Simulation summary

1. IrGe on InAlAs2(001): r²SCAN with HSE06 band edges (remark: this method failed a lab check: a barrier's change between two contacts on one III–V crystal; this method failed a lab check: a barrier's change between two nitrides or other such compounds on Si or Ge) n-SBH 0.69 eV, p-SBH 0.67 eV
2. GaAs/In<sub>0.25</sub>Al<sub>0.4375</sub>Ga<sub>0.3125</sub>As<sub>0.5</sub>P<sub>0.5</sub> heterojunction on a (001) GaAs substrate: HSE06 + SOC conduction-band edge of In<sub>0.25</sub>Al<sub>0.4375</sub>Ga<sub>0.3125</sub>As<sub>0.5</sub>P<sub>0.5</sub> above that of GaAs 0.241 eV, valence-band edge of GaAs above that of In<sub>0.25</sub>Al<sub>0.4375</sub>Ga<sub>0.3125</sub>As<sub>0.5</sub>P<sub>0.5</sub> 0.445 eV, calculated band gap E<sub>g</sub> of GaAs 1.304 eV, calculated band gap E<sub>g</sub> of In<sub>0.25</sub>Al<sub>0.4375</sub>Ga<sub>0.3125</sub>As<sub>0.5</sub>P<sub>0.5</sub> 1.990 eV
3. P2<sub>1</sub>/m Ta<sub>2</sub>Se<sub>3</sub>(10-1)/P4<sub>2</sub>/nmc HfO<sub>2</sub>(100) interface: r²SCAN+rVV10 minimum atom–atom distance between film and substrate 2.16 angstrom, interface dipole potential 1.73 eV
4. β-AlGaO<sub>3</sub>/β-Al<sub>0.75</sub>In<sub>0.5</sub>Ga<sub>0.75</sub>O<sub>3</sub> heterojunction on a (001) β-Ga<sub>2</sub>O<sub>3</sub> substrate: a dielectric-dependent hybrid + SOC (remark: this method failed a lab check: barrier for holes) valence-band edge of β-AlGaO<sub>3</sub> above that of β-Al<sub>0.75</sub>In<sub>0.5</sub>Ga<sub>0.75</sub>O<sub>3</sub> -0.241 eV
5. ThO<sub>2</sub>(111) covered by K(110): r²SCAN+rVV10 with HSE06 band edges n-SBH 1.04 eV
6. P4<sub>2</sub>/mnm FeGa<sub>3</sub>(001)/Fm-3m ScN(100) heterostructure: r²SCAN+rVV10 with HSE06 band edges valence-band edge of FeGa<sub>3</sub> above that of ScN 0.52 eV, conduction-band edge of FeGa<sub>3</sub> above that of ScN 0.51 eV
7. Pnma TiSi(001) on Fm-3m UN2(111): r²SCAN+rVV10 (remark: this method failed a lab check: work of separation) interfacial work of separation 2.84 J/m2
8. VNi<sub>2</sub>Ga–Cd<sub>2</sub>SeTe(001) interface: r²SCAN interface energy E<sub>int</sub> 0.88 J/m2